Within r²SCAN, Sc$_{4}$Sb$_{2}$SiP [#164] is found to have a D$_{calc}$ of 4.462 g cm⁻³, an average nearest-neighbor distance of 2.767 angstrom, an a-axis lattice constant of 3.897 angstrom, a unit-cell edge length c of 13.65 angstrom and a mean distance between the silicon site and the 6 closest atoms of 2.734 angstrom. CuLaF$_{4}$ [#123] was studied in GGA-PBEsol, where its D$_{calc}$ equals 5.437 g cm⁻³, its average nearest-neighbor distance equals 2.400 angstrom, its a-axis lattice constant equals 3.983 angstrom, its unit-cell edge length c equals 5.362 angstrom and its mean distance between the copper site and the 8 closest atoms equals 2.400 angstrom.